DFT results

At the r²SCAN level, NbV2C [C2/m, monoclinic] shows a magnetic moment of 0.00 μB per atom.
According to r²SCAN, Cu3PSe4 [I-42m, tetragonal] (temperature: 300) has a lattice thermal conductivity in its best direction at 300 K by the Boltzmann equation in r2SCAN of 3.41 W/(m K), a mean lattice thermal conductivity with one isotope of each element at 300 K by the Boltzmann equation in r2SCAN of 3.36 W/(m K), a share of the heat-carrying phonons' scattering that is by four-phonon collisions at 300 K by the Boltzmann equation in r2SCAN of 15.9 %, a free path beyond which half of the heat is carried at 300 K by the Boltzmann equation in r2SCAN of 99.0 nm, a lattice thermal conductivity along a at 300 K by the Boltzmann equation in r2SCAN of 3.41 W/(m K) and a lattice thermal conductivity along b at 300 K by the Boltzmann equation in r2SCAN of 3.41 W/(m K).
At the HSE06 with spin-orbit coupling, on the junction's k-mesh level, SrSe3 [Pc] (plane: (1 0 -1), donors: 10, acceptors: 10, bias: 0.3, permittivity: 13.6) shows a calculated band gap of the junction's crystal, with spin-orbit coupling of 1.28 eV.
According to r²SCAN, Zr2Zn(211) [I4/mmm, tetragonal] has a work function of 3.72 eV.